rev-vdW-DF2 predicts that the reaction TiCpCl2* + Al(CH3)2Cl2* → Ti(CH3)CpCl2* + Al(CH3)Cl2* on Al-terminated Al3Ti(110) (remark: this method puts whole depositions too far uphill) has a reaction energy at infinite separation of the adsorbed species of 0.31 eV. r2SCAN+rVV10//rev-vdW-DF2 predicts that *CHNH → *CNH + *H on RuAl(100) (Al-terminated) (remark: not checked against measurements) has a reaction energy at infinite separation of the adsorbed species of 0.91 eV. r2SCAN+rVV10//rev-vdW-DF2 predicts that the reaction CH2C(CH)OH* → CH2C(CH)O* + H* on Ru(0001) (remark: not checked against measurements) has a reaction energy at infinite separation of the adsorbed species of -0.34 eV. HSE06-D3(BJ)//r2SCAN+rVV10 gives the reaction O-[C4H12NSi]* + Ta(NMe2)5 → O-Ta(NMe2)4* + [C4H12NSi]NMe2 (Ta(NMe2)5 = pentakis(dimethylamido)tantalum) at a full inhibitor layer of bis(dimethylamino)dimethylsilane (bound by SiMe2(NMe2)2 + H* → SiC4H12N* + C2H7N; 2.1 per nm²) on a-SiO2 slab with 4.1 surface OH per nm² (1.45 nm² of surface per supercell) (remark: not checked against measurements; one patch of a glass that a learned potential made; the slab has a lower form) a final-state energy with products adsorbed, relative to reactants at infinite separation of 1.27 eV and a ΔE, separated reactants → separated products of 0.26 eV. rev-vdW-DF2 gives C2H6* → 2 CH3* on the Si-terminated IrSi(011) surface (b < a < c) (remark: not checked against measurements) a reaction energy at infinite separation of the adsorbed species of -0.95 eV. RPBE//rev-vdW-DF2 gives the reaction Co(tmeda)Cl2* → Co(CH3N(CH3)CH2CHN(CH3)CH3)Cl2* + H* on Al/Co-terminated CoAl(110) (tmeda: tetramethylethylenediamine) (remark: this method puts whole depositions too far uphill; may include the slab's own magnetism) a reaction energy at infinite separation of the adsorbed species of -0.23 eV. RPBE//r2SCAN+rVV10 predicts that the etch step *AuCl2 + *Cl → AuCl3(g) (the Au is an adatom, and takes Cl from the terrace) on (111) surface of gold carrying 3.4 Cl per nm² on the terrace (periodic surface cell, 1.16 nm² in area) (remark: not checked against measurements) has a ΔE to the separated products of 1.66 eV, a reaction energy excluding product desorption of 0.66 eV and an energy to desorb the gaseous product of 1.00 eV. r2SCAN+rVV10//rev-vdW-DF2 gives CH3CH* → CH3C* + H* on the Mo/Si-terminated (110) surface of tetragonal MoSi2 (remark: not checked against measurements) a reaction energy at infinite separation of the adsorbed species of -0.45 eV. RPBE//rev-vdW-DF2 gives dissociation of adsorbed CH3C(CH3)O into adsorbed CH3CCH3 and an adsorbed O atom on Al-terminated γ-TiAl(110) (remark: not checked against measurements) a reaction energy at infinite separation of the adsorbed species of -0.92 eV. rev-vdW-DF2 gives SiH2Cl2(a) → SiH2Cl(a) + Cl(a) on CoSi(100)-Co/Si (remark: not checked against measurements) a reaction energy at infinite separation of the adsorbed species of -0.20 eV. rev-vdW-DF2//r2SCAN+rVV10 gives the reaction HfCp(NMe2)3 → C11H22HfN3* + H* (by C-H scission; HfCp(NMe2)3 = (cyclopentadienyl)tris(dimethylamido)hafnium) at a full inhibitor layer of butylamine (bound by BuNH2 → C4H10N* + ½ H2; 6.1 per nm²), less one molecule per cell, on bare Cu(111) (1.48 nm² cell) (remark: not checked against measurements; a product has no bond to the surface, and might desorb; a surface atom is drawn up, over an unknown barrier) a final-state energy with products adsorbed, relative to reactants at infinite separation of 1.57 eV. optB88-vdW//rev-vdW-DF2 predicts that the reaction Al(C2H5)3Cl* + RhCl2* → Al(C2H5)2Cl* + Rh(C2H5)Cl2* on Al/Rh-terminated RhAl(110) (remark: this method puts whole depositions too far uphill) has a reaction energy at infinite separation of the adsorbed species of -0.62 eV.